DFT results

Calculations on Ba3Sc2Bi4 (space group C2/m) with r²SCAN+rVV10 yield a nearest neighbours (Sc–Bi) of 2.83 Å and a nearest neighbours (Ba–Bi) of 3.47 Å.
Calculations on hexagonal MnZr3Hf3Sb2 (space group P-62m) with r2SCAN yield a nearest neighbours (Hf–Mn) of 2.63 Å, a nearest neighbours (Hf–Sb) of 2.99 Å and a nearest neighbours (Zr–Sb) of 3.01 Å.
Calculations on triclinic C15H9NO2 (space group P-1) with r²SCAN+rVV10 yield a nearest neighbours (C–H) of 1.08 Å, a nearest neighbours (C–O) of 1.22 Å, a nearest neighbours (C–N) of 1.30 Å and a nearest neighbours (C–C) of 1.38 Å.
With r2SCAN, we obtain for tetragonal Ag2PtPd9 (space group P4/mmm) a nearest neighbours (Pd–Pd) of 2.76 Å, a nearest neighbours (Pd–Pt) of 2.76 Å and a nearest neighbours (Pd–Ag) of 2.78 Å.